DFT results

a-InGaZnO4 cooled at a rate of 3 × 10¹² K/s, H atom (neighbours Zn at 1.66 Å (which has 3 O), In at 2.13 Å (4 O); nearest O at 2.61 and 2.68 Å) at an O vacancy holding two H (charge 0; as two H on metals; the missing O was bonded to 3 In and 1 Zn; nearest metals Zn at 1.9 Å, In at 2.2 Å, In at 2.2 Å, In at 2.3 Å and Ga at 3.1 Å) by LAK on r2SCAN geometries (remark: such values missed their lab check, which had only other elements; a learned potential made the glass) -> ²H quadrupolar coupling constant (C_Q) 0.060 MHz, η (EFG) 0.16